Simulation summary

Crystal, Space group, Method, Remark, Result
TaVCN, P-3m1, LDA, -, formation energy -0.9 eV per atom
Sr3CdS4, Pm-3m, PBEsol, without LO-TO splitting, highest phonon wavenumber at q = 0 (without LO–TO splitting) 243 cm-1
Cd3TeS2, C2, HSE06, doubtful, volume 25 Å^3/atom
RuPb4P4, P1, r2SCAN, -, electronic DOS in a window of about ±0.2 eV centered on the Fermi energy 0.185 states/eV per atom